orthorhombic Zr3PdPt2ZnAl2 (space group #38) / r2SCAN / nearest-neighbour Pd–Al distance 2.54 Å / nearest-neighbour Pd–Zn distance 2.63 Å / nearest-neighbour Pt–Al distance 2.69 Å / nearest-neighbour Zr–Pt distance 2.80 Å
pyrochlore lanthanum stannate / r²SCAN shifted to the HSE06 gap / absorption threshold for vertical transitions at α = 10 μm⁻¹ 5.53 eV / α_direct at λ = 589 nm 0.00 per μm / ideal solar cell efficiency η (thickness L = 0.5 μm, direct absorption) 0.0 %
monoclinic CaP7 (space group #14) / r2SCAN / elastic constant C46 13.3 GPa
cubic CuTi2S4 / r2SCAN / interband ε2 at 3 eV 6.0 / interband ε2 at 5 eV 8.6